{"compound": "LaY5Nb2O14", "space_group": "C2/m", "method": "PBE", "average distance from La to its 4 nearest neighbors [Å]": 2.459, "average distance from Y to its 4 nearest neighbors [Å]": 2.282}